Within HISS, the (100) surface of Cs2OsO2Cl4 (I4/mmm) (10.8 Å film) is found to have an IP of 7.6 eV. A neutral I self-interstitial in I (Cmcm) (32-atom supercell, elemental reference states) was studied in HSE06+D3(BJ) (remark: doubtful: it includes the strain energy of another functional's geometry), where its defect formation energy equals 1.4 eV. The (110) surface of MgScHfFe (P4mm) (4.3 Å film) was studied in r2SCAN, where its E_vac − EF equals 3.6 eV. The (110) surface of VCr3 (Cmcm) (film thickness 9.3 Å) was studied in SOGGA, where its E_vac − EF equals 4.0 eV. The (100) surface of orthorhombic perovskite ScAlO3 (film thickness 7.8 Å) was studied in r²SCAN+D3(BJ), where its surface energy equals 2.1 J/m2. Within PBEsol, the (001) surface of Ba3Ag2Sn2 (C2/m) (film thickness 7.8 Å) is found to have an E_vac − EF of 2.7 eV. Within r²SCAN+rVV10, the (11-20) surface of NiSiP2 (P3m1) (5.2 Å film) is found to have a surface energy of 1.2 J/m2. The (100) surface of IrIn2 (I4/mcm) (film thickness 12.8 Å) was studied in r2SCAN, where its DOS within ~0.2 eV of EF equals 0.351 states/eV per atom.